compound  symmetry  system  functional  lowest zone-centre optic mode frequency (negative when imaginary) [1/cm]
MgHfIrTl  F-43m  -  PET-OMAD-S (machine-learned potential)  110.8
blue gold (AuIn2)  -  -0.8% uniaxial strain along [111]  PET-OMAD-S (machine-learned potential)  115.7